Calculated properties

amorphous SiO2 with 4.1 OH/nm², reaction O-H* + MoCl5 → O-MoCl4* + HCl at a full inhibitor layer of pinacolborane (bound by HBpin + H* → BC6H12O2* + H2; 2.8 per nm²), less one molecule per cell,, 1.45 nm² cell, gas at 10 Pa | transition-state theory on HSE06-D3(BJ)//r2SCAN+rVV10 (remark: not checked against measurements; one patch of a glass that a learned potential made; the slab has a lower form; with estimated vibrations) | log10 of the net rate per site in s⁻¹, ignoring competing reactions (250 °C) -3.2 | log10 of the net rate per site in s⁻¹, ignoring competing reactions (400 °C) -2.6 | log10 of the net rate per site in s⁻¹, ignoring competing reactions (550 °C) -2.3
bare Cu(111) slab, reaction [C6H5S]* + Ru(tmm)(CO)3 → [C6H5S]Ru(tmm)(CO)2* + CO (Ru(tmm)(CO)3 = tricarbonyl(trimethylenemethane)ruthenium) at a full inhibitor layer of benzenethiol (bound by PhSH → C6H5S* + ½ H2; 5.4 per nm²), less one molecule per cell,, 1.48 nm² cell, gas at 10 Pa | transition-state theory on optB88-vdW//r2SCAN+rVV10 (remark: not checked against measurements; a lower path may exist; from a constrained structure, not a true saddle; the final products' energy is unknown; with estimated vibrations) | log10 of the net rate per site in s⁻¹, ignoring competing reactions (150 °C) -51.1 | log10 of the net rate per site in s⁻¹, ignoring competing reactions (250 °C) -41.4 | log10 of the net rate per site in s⁻¹, ignoring competing reactions (350 °C) -34.9
Cu2O(100) slab with 5.6 bridge-bonded OH per nm² (native Cu oxide model), reaction O-H* + Ru(tmm)(CO)3 → O-Ru(CO)3(tmm·H)* (Ru(tmm)(CO)3 = tricarbonyl(trimethylenemethane)ruthenium) at a full inhibitor layer of butanethiol (bound by BuSH + OH* → C4H9S* + H2O; 5.6 per nm²), less one molecule per cell,, 1.43 nm² cell, gas at 10 Pa | transition-state theory on rev-vdW-DF2//r2SCAN+rVV10 (remark: not checked against measurements; from a constrained structure, not a true saddle; the final products' energy is unknown; with estimated vibrations) | log10 of the net rate per site in s⁻¹, ignoring competing reactions (150 °C) -51.7 | log10 of the net rate per site in s⁻¹, ignoring competing reactions (250 °C) -42.0 | log10 of the net rate per site in s⁻¹, ignoring competing reactions (350 °C) -35.4
amorphous MoO3 slab with a surface OH density of 4.1 per nm², modeling the native oxide on molybdenum, reaction O-[C6H11]* + MoO2Cl2 → O-MoOCl2(O[C6H11])* at a full inhibitor layer of 3-hexyne (bound by hexyne + H* → C6H11*; 2.7 per nm²), 1.46 nm² cell, gas at 10 Pa | transition-state theory on optB88-vdW//r2SCAN+rVV10 (remark: not checked against measurements; one patch of a glass that a learned potential made; the product can fall back, so it assumes a further step that takes 1 s; with estimated vibrations) | log10 of the net rate per site in s⁻¹, ignoring competing reactions (250 °C) -6.7 | log10 of the net rate per site in s⁻¹, ignoring competing reactions (400 °C) -7.7 | log10 of the net rate per site in s⁻¹, ignoring competing reactions (550 °C) -8.8
bare Mo(110) slab, reaction [C4H7O]* + Mo(PhEt)2 → [C4H7O]Mo(PhEt)* + PhEt (Mo(PhEt)2 = bis(ethylbenzene)molybdenum) at a full inhibitor layer of butanal (bound by butanal → C4H7O* + ½ H2; 5.9 per nm²), 1.54 nm² cell, gas at 10 Pa | transition-state theory on optB88-vdW//r2SCAN+rVV10 (remark: not checked against measurements; a higher saddle may lie on the way; a product has no bond to the surface, and might desorb; from a constrained structure, not a true saddle; the separated products may be too high; the true top may be higher; with estimated vibrations) | log10 of the net rate per site in s⁻¹, ignoring competing reactions (150 °C) -27.3 | log10 of the net rate per site in s⁻¹, ignoring competing reactions (250 °C) -22.5 | log10 of the net rate per site in s⁻¹, ignoring competing reactions (350 °C) -19.2
(0001) surface of β-Si3N4 with 6.0 OH and 6.0 NH groups per square nanometre, reaction O-H* + HfCl4 → O-HfCl3* + HCl, 1.50 nm² cell, gas at 10 Pa | transition-state theory on r2SCAN+rVV10 (remark: this method missed its lab check on sticking probabilities; a lower path may exist; includes a surface proton's move; the slab has a lower form) | log10 of the net rate per site in s⁻¹, ignoring competing reactions (150 °C) -6.3 | log10 of the net rate per site in s⁻¹, ignoring competing reactions (250 °C) -2.9 | log10 of the net rate per site in s⁻¹, ignoring competing reactions (350 °C) -2.2 | log10 of the net rate per site in s⁻¹, ignoring competing reactions (450 °C) -2.0
bare Ru(0001) slab, reaction Ru(EtCp)2 → C14H17Ru* + H* (by C-H scission; Ru(EtCp)2 = bis(ethylcyclopentadienyl)ruthenium) at a full inhibitor layer of ethanol (bound by EtOH → C2H5O* + ½ H2; 5.7 per nm²), 1.57 nm² cell, gas at 10 Pa | transition-state theory on rev-vdW-DF2//r2SCAN+rVV10 (remark: not checked against measurements; assumes that the H is carried off; the inhibitors move aside, over an unknown barrier; with estimated vibrations) | log10 of the net rate per site in s⁻¹, ignoring competing reactions (150 °C) -11.1 | log10 of the net rate per site in s⁻¹, ignoring competing reactions (250 °C) -9.3 | log10 of the net rate per site in s⁻¹, ignoring competing reactions (350 °C) -8.0
hydroxylated monoclinic ZrO2(-111), with 4.5 bridging OH per nm², reaction [C6H5N]H* + MoO2Cl2 → [C6H5N]MoO2Cl* + HCl at a full inhibitor layer of aniline (bound by aniline + OH* → C6H6N* + H2O; 2.3 per nm²), less one molecule per cell,, 1.33 nm² cell, gas at 10 Pa | transition-state theory on rev-vdW-DF2//r2SCAN+rVV10 (remark: not checked against measurements; an upper limit; with estimated vibrations) | log10 of the net rate per site in s⁻¹, ignoring competing reactions (250 °C) 4.2 | log10 of the net rate per site in s⁻¹, ignoring competing reactions (400 °C) 4.2 | log10 of the net rate per site in s⁻¹, ignoring competing reactions (550 °C) 4.1